Calculated properties

* cadmium metastannate (CdSnO3) [R3c], (11-20) surface, 8.3 Å thick film: r²SCAN conduction band minimum below the vacuum level 5.50 eV
* MnCr2TaO8(100) [Cmmm], 9.5 Å thick film: HSE06 (remark: not the ground state; doubtful) conduction band minimum below the vacuum level 5.83 eV
* In2Al2BAs5(11-20) [R3m], 4.0 Å thick film: r2SCAN+D3(BJ)-ATM conduction band minimum below the vacuum level 3.70 eV
* WTe2, sheet: rMGGAC conduction band minimum below the vacuum level 3.64 eV
* Li2MgZnN2 [R3m], (11-20) surface, 3.5 Å film: HSE06 conduction band minimum below the vacuum level 2.03 eV
* Mg2Cd2ZnS5(100) [Imm2], 8.0 Å thick film: PBEsol conduction band minimum below the vacuum level 3.91 eV
* MgCd2ZnSe4(11-20) [P3m1], 8.4 Å thick film: r²SCAN conduction band minimum below the vacuum level 3.84 eV
* WMoS3Se [Cm], isolated sheet, 2-layer: LDA (remark: doubtful) conduction band minimum below the vacuum level 4.97 eV
* RuTlF6(11-20) [R-3m], 15.5 Å thick film: r²SCAN conduction band minimum below the vacuum level 6.83 eV
* RuOsTe4(110) [P2/m], 12.8 Å thick film: HSE06 conduction band minimum below the vacuum level 3.90 eV
* ZrTiSe4 [C2/m], sheet, 1 layer: HSE06+D3(BJ) (remark: doubtful: this k-mesh is coarse for a metal) conduction band minimum below the vacuum level 5.22 eV
* InAlS3 [C2/m], isolated sheet, 2-layer: HSE06+D3 conduction band minimum below the vacuum level 4.91 eV
* CaSn2S5 [P-1], (110) surface, 7.7 Å film: r²SCAN conduction band minimum below the vacuum level 5.47 eV
* KTlSe3(110) [Cmc21], 6.0 Å thick film: WC conduction band minimum below the vacuum level 2.58 eV
* Ca2NBr [R-3m], (11-20) surface, 7.3 Å film: r²SCAN conduction band minimum below the vacuum level 1.56 eV
* MgCdZnSe3(010) [Imm2], 4.2 Å thick film: HSE06 conduction band minimum below the vacuum level 3.33 eV
* InGaPSb [P3m1], (11-20) surface, 6.3 Å film: r2SCAN+D3(BJ) conduction band minimum below the vacuum level 4.60 eV
* CdSnWO6(100) [P42nm], 9.7 Å thick film: HSE06 conduction band minimum below the vacuum level 4.81 eV
* LaZnPO [P4/nmm], (100) surface, 10.0 Å film: HSE06 conduction band minimum below the vacuum level 2.49 eV
* ZrOTe [P4/nmm], isolated sheet, 2-layer: mTASK conduction band minimum below the vacuum level 3.88 eV
* FrLuSe2(11-20) [R-3m], 10.3 Å thick film: HSE12s conduction band minimum below the vacuum level 1.89 eV
* MoSSe [R3m], sheet, 4 layers: rVV10 (remark: doubtful) conduction band minimum below the vacuum level 3.94 eV
* Si2CGe(110) [Fmm2], 13.0 Å thick film: r²SCAN conduction band minimum below the vacuum level 4.49 eV
* Hg2Zn2STe3(010) [Cm], 8.7 Å thick film: HSE06 conduction band minimum below the vacuum level 3.90 eV
* BaMgBiH(100) [P4/nmm], 4.7 Å thick film: r2SCAN+D3(BJ) conduction band minimum below the vacuum level 1.74 eV
* CsTiSeS2(100) [P-1], 5.4 Å thick film: GAM conduction band minimum below the vacuum level 3.58 eV
* lanthanum bromide (LaBr3), thin (0001)-oriented layer, ~11 Å thick: HSEsol conduction band minimum below the vacuum level 2.71 eV
* CaScCuSe3 [P21/m], (001) surface, 16.9 Å film: r2SCAN+D3(BJ) conduction band minimum below the vacuum level 4.40 eV
* ZrGe2O6(10-11) [P-31m], 12.4 Å thick film: HSEsol conduction band minimum below the vacuum level 3.35 eV
* ordered Cd0.5Zn0.5S(110) [Pmc21], 6.8 Å thick film: HISS conduction band minimum below the vacuum level 3.53 eV
* ordered AlP0.5Sb0.5(11-20) [R3m], 4.1 Å thick film: r²SCAN conduction band minimum below the vacuum level 3.65 eV
* Hf2SnSe6 [C2/m], sheet, 1 layer: HSE06+D3 conduction band minimum below the vacuum level 5.22 eV